Calculated properties

When Au<sub>7</sub>Zn intermetallic [I4/mmm] is calculated with r2SCAN, the enthalpy of formation is -0.1 eV atom⁻¹. When BiAlO<sub>3</sub> (bismuth aluminum oxide) [R-3] is calculated with a calculation of effective masses (r²SCAN on HSE06's structure, without spin-orbit coupling), the electron density-of-states effective mass is 3.03 m_0, the hole density-of-states effective mass is 1.09 m_0, the average hole effective mass is 1.18 m_0, the minimum energy separation to the next conduction band for states near the CBM is 0.68 eV, the lightest principal electron mass is 0.96 m_0 and the largest principal value of the conduction-band effective mass tensor is 1.01 m_0.